AgCu15Al4 in P4/mmm, #123
functional: PET-OMat-S (machine-learned potential)
bulk modulus: 126 GPa

Pd4CuAl3 in P4/mmm
functional: PET-OMAD-S (machine-learned potential)
bulk modulus: 158 GPa